HfO2 (hafnium oxide) [Pca2_1], Sc at the Hf position paired with a H interstitial, charge -2, C1 symmetry, local vibrational mode: the 2nd highest of 3 by r2SCAN => fractional contribution of the defect's hydrogen atom to the kinetic energy of the mode 0.97
hexagonal gallium nitride, B at the Ga position paired with Li at the Ga position, charge -2, C1 symmetry, local vibrational mode: the 8th highest of 8 found about its light atoms, in a phonon gap by r2SCAN (remark: further local modes may be missing) => normalized kinetic energy distribution (KED) weight in the mode for a neighboring N atom 1.55 Å away from the defect's B 0.38, squared amplitude of the normalized mass-weighted eigenvector on a Li atom close to the defect 0.15, fractional contribution of the defect's boron atom to the kinetic energy of the mode 0.11, normalized kinetic energy distribution (KED) weight in the mode for a neighboring N atom 1.69 Å away from the defect's B 0.03
3C-silicon carbide, Al at the Si position paired with B at the Si position, 3C polytype, charge -1, Cs symmetry, local vibrational mode: the 2nd highest of 2, mainly a stretch of C-B, in a phonon gap by r2SCAN => mode KE fraction on one C (1.74 Å from defect B) 0.53, fractional contribution of the defect's boron atom to the kinetic energy of the mode 0.18, mode KE fraction on one C (1.68 Å from defect B) 0.04, mode KE fraction on one C (1.73 Å from defect B) 0.03
cubic diamond (carbon), substitutional B impurity paired with a substitutional Mg impurity, charge 0, Cs but nearly C3v symmetry, local vibrational mode: the highest of 2, mainly a stretch of C-B by r2SCAN => mode KE fraction on one C (1.51 Å from defect B) 0.33, fractional contribution of the defect's boron atom to the kinetic energy of the mode 0.32, fraction of the mode's kinetic energy on a C atom 1.52 Å from the defect's B atom (larger fraction of 2 such atoms) 0.08, kinetic energy fraction of the mode localized on the smaller contributor of the 2 C neighbors at 1.52 Å from the defect B 0.07, displacement angle θ relative to ⟨111⟩ (defect B) 19 deg
zinc-blende AlAs [F-43m], vacancy of As next to interstitial H, charge 0, C2v symmetry, local vibrational mode: the highest of 7, an asymmetric Al-H-Al stretch by r2SCAN (remark: the cell may be too small; may depend on the cell's size and k-points) => fractional contribution of the defect's hydrogen atom to the kinetic energy of the mode 0.99, displacement angle θ relative to ⟨110⟩ (defect H) 0 deg
wurtzite zinc oxide [P6_3mc], Al at the Zn position, charge +1, C3v symmetry, local vibrational mode: the 4th highest of 5, 2-fold degenerate, in a phonon gap by r2SCAN => fractional contribution of the defect's aluminum atom to the kinetic energy of the mode 0.29, fraction of the mode's kinetic energy on an O atom 1.79 Å from the defect's Al (largest fraction among 4 such atoms) 0.11, fractional contribution to the mode's kinetic energy from the 2nd largest contributor of 4 oxygen atoms 1.79 Å from the defect's aluminum 0.10, mode kinetic energy fraction on O at 1.79 Å from the defect Al atom (3rd highest value among 4 such neighbors) 0.10, mode kinetic energy fraction on the 4th largest contributor of the 4 O neighbours 1.79 Å from the defect's Al 0.05, modal KE fraction (nearby Zn, maximum of 4 values) 0.04
bixbyite indium oxide [Ia-3], Ga at the In position paired with N at the O position, charge +3, C1 symmetry, local vibrational mode: the only one, mainly a stretch of O-N by r2SCAN => fractional contribution of the defect's nitrogen atom to the kinetic energy of the mode 0.53, normalized kinetic energy distribution (KED) weight in the mode for a neighboring O atom 1.25 Å away from the defect's N 0.47, displacement angle θ relative to ⟨110⟩ (defect N) 17 deg
cubic indium phosphide [F-43m], Sn at the In position paired with a H interstitial, charge 0, C3v symmetry, local vibrational mode: the 2nd highest of 4, a bend or wag of H across its bond to P, 2-fold degenerate by r2SCAN => fractional contribution of the defect's hydrogen atom to the kinetic energy of the mode 0.97, mode KE fraction on one P (1.44 Å from defect H) 0.03